Within r2SCAN+rVV10, the reaction Si-CH3 + NH3 → Si-NH2 + CH4 of one molecule with one Si-CH3 bond in organosilicate glass (SiCOH) with two methyl groups to three Si (modelled as Si27C18O45H54) (at one 1.83 Å bond picked as typical, with the attacked Si bonded to 3 O and 1 C, and the leaving C to 3 H and 1 Si at angles of 108°, 111° and 113° to the bond, in the product) (remark: the glass is a bond-switching model) is found to have a Si–N distance (attacked atom to the molecule's N) of 1.69 angstrom.

The reaction Si-OH + NH3 → Si-NH2 + H2O of one molecule with one Si-OH bond in amorphous SiO2 network averaging 1/6 OH group per Si atom (model stoichiometry Si36O75H6) (at one 1.61 Å bond picked for a low transition state, with the attacked Si bonded to 4 O, and the leaving O to 1 H and 1 Si at an angle of 125° to the bond, in the product) was studied in r2SCAN+rVV10 (remark: the glass is a bond-switching model), where its Si–N distance (attacked atom to the molecule's N) equals 1.68 angstrom.

Within r2SCAN+rVV10, the reaction Si-CH3 + NH3 → Si-NH2 + CH4 of one molecule with one Si-CH3 bond in hydrogenated amorphous SiCN with 39 atomic percent hydrogen (simulated as Si36N22C28H54) (at one 1.87 Å bond picked as typical, with the attacked Si bonded to 2 N and 2 C, and the leaving C to 3 H and 1 Si at angles of 110°, 111° and 113° to the bond, in the product) (remark: the glass is a bond-switching model) is found to have a Si–N distance (attacked atom to the molecule's N) of 1.73 angstrom.

The reaction Si-H + NH3 → Si-NH2 + H2 of one molecule with one Si-H bond in hydrogenated amorphous silicon nitride (a-SiN:H, 20 at.% H, Si44N62H26 supercell) (at one 1.48 Å bond picked as typical, with the attacked Si bonded to H at 1.48, N at 1.71, N at 1.75 and N at 1.75 Å, and the leaving H to 1 Si, in the product) was studied in r2SCAN+rVV10 (remark: the glass is a bond-switching model), where its Si–N distance (attacked atom to the molecule's N) equals 1.69 angstrom.

The reaction Si-H + NH3 → Si-NH2 + H2 of one molecule with one Si-H bond in hydrogenated amorphous silicon carbonitride (SiCN:H) with 21% H (modelled as Si46N32C26H28) (at one 1.49 Å bond picked for a low transition state, with the attacked Si bonded to 1 H and 3 N, and the leaving H to 1 Si, in the product) was studied in r2SCAN+rVV10 (remark: the glass is a bond-switching model), where its Si–N distance (attacked atom to the molecule's N) equals 1.71 angstrom.

Within r2SCAN+rVV10, the reaction Si-CH3 + NH3 → Si-NH2 + CH4 of one molecule with one Si-CH3 bond in a-SiC:H with 42 at.% H (modeled as Si40C44H60) (at one 1.87 Å bond picked for a low transition state, with the attacked Si bonded to 1 H and 3 C, and the leaving C to 3 H and 1 Si at angles of 107°, 112° and 114° to the bond, in the product) (remark: the glass is a bond-switching model) is found to have a Si–N distance (attacked atom to the molecule's N) of 1.73 angstrom.